| formula | space group | case | functional | lowest optical phonon frequency at Γ (imaginary shown as negative) [1/cm] |
|---|---|---|---|---|
| TaNb3Se2 | P4mm | +3% biaxial strain in the (001) plane | HSE06+D3(BJ) | 62.94 |
| rhombohedral Sn$_{2}$SrN$_{2}$ | R$\bar{3}$m | - | rev-vdW-DF2 | 61.83 |